Calculated properties

Within r²SCAN+rVV10 on rescaled r²SCAN geometries, I trapped at a vacancy of Si in TiSi2 (Fddd) (remark: not checked against measurements; the small cell strains the interstitial, raising its energy) is found to have a common logarithm of the vacancy content per matrix atom that puts half of the I in I–vacancy complexes at 100 °C of -65.1, a common logarithm of the vacancy content per matrix atom that puts half of the I in I–vacancy complexes at 400 °C of -36.1 and a common logarithm of the vacancy content per matrix atom that puts half of the I in I–vacancy complexes at 800 °C of -22.7.